Computed values

According to PBEsol, Ga6Se7 (P21/m) has a volume per atom of 21.2 Å³/atom.
According to PET-OMat-S (machine-learned potential), La2ScFeO6 (R-3) has a volume per atom of 12.8 Å³/atom.
At the PBE level, zinc-blende ZnSe (biaxially strained by -1% in the (001) plane) (remark: doubtful) shows an average in-plane stress (tensile positive) of -0.740 GPa.
According to LDA, Ni3Cu3Sn2 (Pmm2) (remark: doubtful: it includes the strain energy of another functional's geometry) has a formation energy per atom of -0.11 eV atom⁻¹.
According to r2SCAN, NaScF4 (R-3m) (remark: doubtful) has a hole eff. mass (directional harmonic avg.) of 2.694 mₑ.
At the PET-OMat-S (machine-learned potential) level, CdZnSeTe (R3m) shows a volume per atom of 29.7 Å³/atom.
At the LAK level, NdCd (Pm-3m) (biaxially strained by +1% in the (110) plane) shows a volume per atom of 33.5 Å³/atom.
According to AM05, Bi2RuFeO6 (C2/m) (at a pressure of 1.5 GPa) has a magnetic moment of 0.46 μ_B/atom.
According to PET-OMAD-S (machine-learned potential), Nb6PtAl (Pm-3) has a volume per atom of 16.9 Å³/atom.
According to PBEsol, CaO2 (I4/mmm) (on the lattice of SrO2) has an average electron effective mass of 0.97 mₑ.
According to rev-vdW-DF2, CdSnO2 (P4mm) has a computed band gap Eg of 0.60 eV.
According to PBEsol, ScInBN3 (P-3m1) has a computed Eg (direct) of 0.851 eV.
According to GFN1-xTB (tight binding), W2MoReS8 (Cm) (biaxially strained by -1% in the (100) plane) has a computed band gap Eg of 0.00 eV.
According to r2SCAN, W3MoO12 (Amm2) (-1.2% uniaxial strain along [010]) has a longest O bond length in the first coordination shell of 1.897 Å and a mean lateral strain ε_lat of 0.449 %.
According to PET-OMat-S (machine-learned potential), RuMn3Se8 (R-3) has an incompressibility of 150 GPa.
At the TPSS level, RbCuInN2 (P-4m2) shows a near-Fermi-level density of states (DOS, window half-width ≈ 0.2 eV) of 0.899 states/eV per atom.
According to PBEsol, RbAgCl2 (P4/mmm) has a formation energy per atom of -1.04 eV atom⁻¹.
At the GFN1-xTB (tight binding) level, B1 lead selenide (biaxially strained by -1% in the (001) plane) shows an E_strain of 4.773 meV per atom and an average in-plane stress (tensile positive) of -3.012 GPa.
According to MACE-MPA-0 (machine-learned potential), KScPb2S6 (Amm2) (remark: without LO-TO splitting) has a highest-frequency Γ mode without LO–TO splitting of 450 cm^-1.
At the MACE-MPA-0 (machine-learned potential) level, ReNi4 (I4/m) shows a lowest optical-branch frequency at the BZ center (negative for an imaginary mode) of 165.1 cm^-1.
At the PBE level, Sc3InO6 (R3) (-2.4% uniaxial strain along [0001]) shows a mean lateral strain ε_lat of 0.604 %.
According to HSE06@PBE, Al5P4Bi (I-4) has a computed Eg (direct) of 2.099 eV.
At the PBE level, Lu2Fe12P7 (P-6) shows a magnetic moment of 0.03 μ_B/atom.
At the PBEsol level, silver chromium disulfide (R3m) ((0001) biaxial strain, ε∥ = +2%, ε⊥ = 0) shows a lowest optical-branch frequency at the BZ center (negative for an imaginary mode) of 38.15 cm^-1.
According to HSE06+SOC, NbRuSb half-Heusler has a computed band gap Eg of 1.00 eV.
According to HSE03, La2ScAlO6 (P4/mmm) (at a pressure of 2.5 GPa) has a computed Eg (direct) of 4.144 eV.
Measurements on TiN (Fm-3m) find a band gap of 0 eV (rock-salt (B1), a metal, no gap). At the LDA level, rock-salt TiN (Fm-3m) shows a computed band gap Eg of 0.00 eV.
At the PBEsol level, BST50 (Pm) (biaxially strained by +1.6% in the (100) plane) (remark: doubtful) shows a hole eff. mass (directional harmonic avg.) of 1.199 mₑ.
At the HSE06@PBE level, Sr2SnZrO6 (Amm2) (at a pressure of 2 GPa) shows a computed Eg (direct) of 4.554 eV.
At the MACE-MPA-0 (machine-learned potential) level, GdBiV2O8 (I-4m2) shows a volume per atom of 14.6 Å³/atom.
At the SevenNet-0+D3(BJ) (machine-learned potential) level, BSbO4 (I-4) (remark: without LO-TO splitting) shows a highest-frequency Γ mode without LO–TO splitting of 870 cm^-1.
According to LDA, InLiO (P4/mmm) has a volume per atom of 12.6 Å³/atom.